DFT results

Calculations on Hf7B6C3 in Cmmm with DFT (r2SCAN) yield a density of states at the Fermi level of 0.19 per eV per atom. With DFT (r2SCAN), we obtain for Sc2Ni9Cu in P4/mmm a density of states at the Fermi level of 0.84 per eV per atom. With DFT (r2SCAN), we obtain for Nb2Rh9Cu in P4/mmm a density of states at the Fermi level of 0.86 per eV per atom. With DFT (r2SCAN), we obtain for Sc2Mn3Fe in Cmcm a density of states at the Fermi level of 0.53 per eV per atom. Calculations on Ta6W5Ge in Immm with DFT (r2SCAN) yield a density of states at the Fermi level of 0.54 per eV per atom. With DFT (r2SCAN), we obtain for Pd4Pt5Ag2 in C2/m a density of states at the Fermi level of 1.13 per eV per atom. With DFT (r2SCAN), we obtain for MgPd2In in P4/mmm a density of states at the Fermi level of 0.36 per eV per atom. With r²SCAN+rVV10, we obtain for Ba2ZnBi6 in C2/m a density of states at the Fermi level of 0.47 per eV per atom. Calculations on La6C2NCl3 in C2/m with DFT (r2SCAN) yield a density of states at the Fermi level of 0.41 per eV per atom. With DFT (r2SCAN), we obtain for MnSb in Pmma a density of states at the Fermi level of 0.47 per eV per atom. Calculations on La2Pt4GeAs3 in P-4m2 with DFT (r2SCAN) yield a density of states at the Fermi level of 0.37 per eV per atom. With DFT (r2SCAN), we obtain for La2MoC2 in P4_2/mnm a density of states at the Fermi level of 0.49 per eV per atom.